Computed values

[r²SCAN] N diffusion along the coincident-site Cu(111)/Al2O3(0001) heterointerface (Al-terminated α-Al2O3), 13:4 coincidence cell, rotation angle 13.9°, Al2O3 strained by -4.2% and -4.2% (remark: this method missed its lab check; an idealized interface; the cell's two interfaces act on each other across the thin layer): energy of the substitutional N above the most stable state of N there = 0.12 eV, energy of the interstitial N above the most stable state of N there = 0.00 eV
[RPBE] grain boundary diffusion of N along the Σ5 (210)[001] symmetric tilt grain boundary in fcc Ag (remark: the same calculation in r2SCAN missed its lab check): energy of the substitutional N above the most stable state of N there = 0.20 eV, energy of the interstitial N above the most stable state of N there = 0.00 eV